First-principles data

Compound, Symmetry, Case, Method, Remark, Work function [eV]
rhombohedral Rh-Co-Pt compound RhCoPt2, R-3m, "(11-20)-oriented surface, 9.4 Å slab", hybrid DFT (HSE06), doubtful, 4.60